hydroxylated α-cristobalite SiO2(101) with 4.9 single silanols per nm², reaction O-SiMe3* + H2O → O-H* + SiMe3(OH) (inhibitor's displacement; following O-H* + SiMe3(NMe2) → O-SiMe3* + HNMe2; the grafted Si is bonded to one O of the surface), 1.63 nm² slab cell by r²SCAN+rVV10 -> R(H-O) in the transition-state geometry, new bond 1.46 Å, R(Si-O) in the transition-state geometry, new bond 1.94 Å, TS bond length of the Si–O bond that is cleaved 2.04 Å, TS bond length of the H–O bond that is cleaved 1.03 Å, lower bound on the size of the imaginary frequency along the reaction coordinate at the TS 224 1/cm
hydroxyl-covered α-Al2O3(0001) surface bearing 15.3 bridging OH groups nm⁻², reaction OH* + EtSH → SEt* + H2O (surface group's replacement), 1.37 nm² slab cell by r²SCAN+rVV10 -> R(H-O) in the transition-state geometry, new bond 1.02 Å, R(Al-S) in the transition-state geometry, new bond 2.70 Å, TS bond length of the S–H bond that is cleaved 2.06 Å, TS bond length of the shorter of the two Al–O bonds that are cleaved 1.97 Å, TS bond length of the longer of the two Al–O bonds that are cleaved 2.93 Å, lower bound on the size of the imaginary frequency along the reaction coordinate at the TS 134 1/cm
hydroxylated m-HfO2(-111) with 2.3 terminal and 2.3 bridging OH groups per nm², reaction O-H* + Hf(OMe)4 → O-Hf(OMe)3* + MeOH (first ligand exchange), 1.31 nm² slab cell by r²SCAN+rVV10 -> R(H-O) in the transition-state geometry, new bond 1.06 Å, R(Hf-O) in the transition-state geometry, new bond 2.69 Å, TS bond length of the O–H bond that is cleaved 1.40 Å, TS bond length of the Hf–O bond that is cleaved 2.22 Å, lower bound on the size of the imaginary frequency along the reaction coordinate at the TS 39 1/cm